According to transition-state theory on r2SCAN+rVV10, H2 adsorbed on a full inhibitor layer of 3-hexyne (bound by hexyne → C6H9* + ½ H2; 2.7 per nm²) on bare Cu(111) (1.48 nm² cell, gas at 10 Pa) (remark: this method missed its lab check on layers' densities and losses) has a log10 of the equilibrium site occupancy (fraction of sites) by the intact molecule at 250 °C, neglecting reactions of -8.4.